| Formula | Symmetry | Case | Functional | Remark | Result |
|---|---|---|---|---|---|
| Ta-Sn compound TaSn | P2₁3 | - | r²SCAN+SOC | - | calculated electronic band gap 0.00 eV |
| stannite-type copper zinc tin sulfide | - | Cd at the Cu position, site fraction 1/10 | r²SCAN+rVV10 | - | energy of substitution 0.43 eV |
| hafnium rhodium silicide (HfRh₆Si₄) | P-6m2 | Ir at the Rh position (5-fold site), site fraction 1/18 | vdW-DF3-opt2 | doubtful: it includes the strain energy of another functional's geometry | energy of substitution 0.27 eV |
| V-Pt compound VPt₈ | I4/mmm | (110) slab, 11.7 Å thick layer | r2SCAN | - | density of states within about 0.2 eV of the Fermi energy 1.036 states/eV per atom |